DFT results

formula & case & method & remark & surface-normal component of the infrared intensity per cell [km/mol] \\
\hline
a-SiO$_{2}$ surface at a coverage of 4.1 OH/nm² & band of the skeletal bend at C bonded to two C and Si (mixed with the C-C stretch of CH bonded to two C; Si-C stretch of C bonded to two C and Si; one mode per cell) at the reacting site after the step O-H* + SiPh(OMe)3 → O-SiPh(OMe)2* + MeOH, 1.5 nm² surface cell & r²SCAN+rVV10 & not checked against measurements; one small patch, and a learned potential made the glass; the product may have lower forms & 14 \\
fluorinated α-Al2O3(1-102), with 8.2 terminal F and 8.2 bridging F per nm² & band of the Al-F stretch of F bonded to Al (the lower in wavenumber of 2 such; 9 modes per cell), 1.2 nm² surface cell & r²SCAN+rVV10 & not checked against measurements & 0.1 \\
(2×1)-reconstructed Si$_{0.5}$Ge$_{0.5}$(100) surface with each dimer atom capped by a single H & band of the bend of SiH bonded to two Ge and Si (4 modes per cell) at the reacting site before the step Si-H* + Hf(NMe2)4 → Si-Hf(NMe2)3* + HNMe2, 1.2 nm² surface cell & DFT (PBEsol) & not checked against measurements; one random arrangement of the alloy & 0.3 \\
Si(100)-(2×1):H with one H bonded to each Si of every dimer & band of the rock of CH3 bonded to Al (the 3rd highest in wavenumber of 3 such; one mode per cell) at the reacting site after the step Si-H* + AlMe3 → Si-AlMe2* + CH4, 1.2 nm² surface cell & r²SCAN+rVV10 & not checked against measurements; this method's intensities are noisy on Si and Ge, and weak ones by twofold or more; the product may have lower forms & 0.1 \\
β-Si$_{3}$N$_{4}$(0001) (NH$_{2}$: 6.0 nm⁻², NH: 6.0 nm⁻²) & band of the N-H stretch of weakly hydrogen-bonded NH bonded to two Si (one mode per cell) at the reacting site before the step N-HfCl3* + NH3 → N-HfCl2(NH2)* + HCl (earlier: HfCl4 binds at N-H and loses Cl as HCl), 1.5 nm² surface cell & DFT (PBEsol) & not checked against measurements & 13 \\
otherwise clean Ge(001)-2×1 & band of the bend of GeH bonded to three Ge (2 modes per cell) at the reacting site before the step I* + H* → HI(g) (at facing atoms of two dimer rows (Ge-I and Ge-H)), 2.6 nm² cell & rev-vdW-DF2 & not checked against measurements & 0.2 \\
saturated AlN(10$\bar{1}$0) with one Al–NH$_{2}$ bond per topmost Al and one N–H bond per topmost N & band of the twist of CH2 bonded to C and N (3 modes per cell) at the reacting site after the step N-H* + Hf(NEtMe)4 → N-Hf(NEtMe)3* + HNEtMe, 0.9 nm² surface cell & rev-vdW-DF2 & not checked against measurements; the product may have lower forms & 3.4 \\
HfO$_{2}$($\bar{1}$11) (monoclinic, hydroxylated, terminal OH 2.3/nm², bridging OH 2.3/nm²) & band of the O-H stretch of hydrogen-bonded OH bonded to two Hf (the lower in wavenumber of 2 such; one mode per cell) at the reacting site after the step O-H* + MoO2Cl2 → O-MoO2Cl* + HCl, 1.3 nm² surface cell & r²SCAN+rVV10 & not checked against measurements; the product may have lower forms & 21 \\